[transition-state theory on r²SCAN+rVV10 (no better than guessing on published processes)] clean Ru(0001) surface versus an a-SiO2 surface with 4.1 OH groups per nm², initial uptake of tricarbonyl(trimethylenemethane)ruthenium after the inhibitor acetylacetone (enol) (100 Pa; a full layer wherever it stays), precursor at 10 Pa (remark: this method missed its lab check on sticking probabilities; first steps on ideal surfaces, not a film's selectivity; one patch of a glass that a learned potential made; the reference surface relaxed to a lower form; the slab has a lower form; this approach missed its lab check on selectivity; uptake on Ru(0001) is rough): lg of the substrate-to-substrate uptake rate ratio, Ru(0001) divided by SiO2, T = 150 °C = -0.3